{"formula": "B2 MnPd", "sg": "Pm-3m", "xc": "r²SCAN", "DOS within ~0.4 eV of E_F [states/eV per atom]": 0.481, "maximum spin magnetic moment on a single atom [Bohr magnetons]": 4.107, "experimental value": "MnPd (P4/mmm): ordered moment = 4.4 μB (for Mn, neutron diffraction)"}
{"formula": "Ca2CoPt3Si4", "sg": "P-4m2", "case": "neutral Si vacancy (site 2 of 3), 30-atom cell", "xc": "BEEF-vdW", "DOS within ~0.4 eV of E_F [states/eV per atom]": 0.517, "spin polarization near E_F [%]": 3.88, "maximum spin magnetic moment on a single atom [Bohr magnetons]": 0.708}
{"formula": "akimotoite (MgSiO₃)", "sg": "R-3", "case": "Au_Si, 1 out of 8", "xc": "TASK", "cell spin magnetic moment [Bohr magnetons]": 0.997, "maximum spin magnetic moment on a single atom [Bohr magnetons]": 0.390}
{"formula": "Bi₂MnSr", "sg": "C2", "case": "neutral v_Mn (site 2 of 2), cell size N_atoms = 32", "xc": "HISS", "remark": "doubtful", "calculated ε(lowest unoccupied) − ε(highest occupied) [eV]": 0.021, "cell spin magnetic moment [Bohr magnetons]": 7}
{"formula": "W₂Mo₃NbCN₅", "sg": "Pm", "xc": "HSE", "DOS within ~0.4 eV of E_F [states/eV per atom]": 0.335, "mixing energy relative to NbW₅CN₅ and NbMo₅CN₅ in the Pm structure [meV atom⁻¹]": -14.53}
{"formula": "In3GaP2As2", "sg": "P-4m2", "case": "neutral As vacancy (site 3 of 3), 32-atom cell, from the pure elements", "xc": "r²SCAN", "defect formation enthalpy ΔH_f [eV]": 2.67}
{"formula": "RhBaF₆", "sg": "R-3m", "case": "O_F, 1 out of 18", "xc": "r²SCAN", "remark": "doubtful: the reference from which the result counts may be unsound", "ΔE_sub [eV]": 1.67}
{"formula": "SnNiRhHf(110)", "sg": "F-43m", "case": "9.0 Å slab", "xc": "GGA-PBEsol", "DOS within ~0.2 eV of E_F [states/eV per atom]": 0.698}
{"formula": "Zn₃Zr₂", "sg": "P4/mbm", "case": "neutral Zrᵢ, Zr-rich limit, 30-atom supercell", "xc": "r²SCAN+SOC", "defect formation enthalpy ΔH_f [eV]": 1.36}
{"formula": "Ni₂H", "sg": "P-3m1", "case": "neutral Cᵢ, cell size N_atoms = 27", "xc": "GGA-PBEsol", "DOS within ~0.4 eV of E_F [states/eV per atom]": 1.032, "cell spin magnetic moment [Bohr magnetons]": 0.000, "maximum spin magnetic moment on a single atom [Bohr magnetons]": 0.000}
{"formula": "Zn₂AuPd₈(001)", "sg": "C2/m", "case": "17.8 Å slab", "xc": "r²SCAN", "calculated energy gap [eV]": 0.00}
{"formula": "Pd₂Pt₇(0001)", "sg": "P-31m", "case": "6.8 Å slab", "xc": "GGA-PBEsol", "DOS within ~0.2 eV of E_F [states/eV per atom]": 2.408}
{"formula": "SnGeO₄(100)", "sg": "Pmmm", "case": "7.6 Å slab", "xc": "HISS", "electron affinity (EA) [eV]": 5.31}
{"formula": "BiIn₅Ag₂Ni₂(11-20)", "sg": "P3m1", "case": "4.5 Å slab", "xc": "GGA-PBEsol", "remark": "doubtful", "DOS within ~0.2 eV of E_F [states/eV per atom]": 0.539}
{"formula": "Fe2Co2Al", "sg": "R-3m", "case": "(0001) surface, 4.1 Å film", "xc": "GGA-PBEsol", "surface energy γ [J m⁻²]": 2.86}
{"formula": "CsK2Sb", "sg": "Fm-3m", "case": "(110) surface, 6.0 Å film", "xc": "HSE", "calculated energy gap [eV]": 0.56, "experimental value": "CsK2Sb (cubic, Fm-3m): band gap = 1.0 eV (p-type photocathode)"}